Computed values

Task: estimate the r2SCAN result for the a-Ba0.6Si0.4O1.4–GaAs interface (remark: a learned potential made the glass; this method failed its lab check).
Answer: density of the dielectric 4.398 g/cc and insulator's high-frequency relative permittivity ε∞ 2.859

Task: estimate the r2SCAN result for the a-Al0.6Ga0.4O1.5–4H-SiC interface (remark: a learned potential made the glass).
Answer: density of the dielectric 3.702 g/cc and insulator's high-frequency relative permittivity ε∞ 2.876